Computed values

Crystal & Space group & Case & Method & Theoretical VBM–CBM gap [eV] \\
\hline
Li2MnO2 & Immm, No. 71 & - & HSE & 2.43 \\
α-BaZn2P2 & - & start: r²SCAN & GW (G0W0 from r2SCAN) & 1.04 \\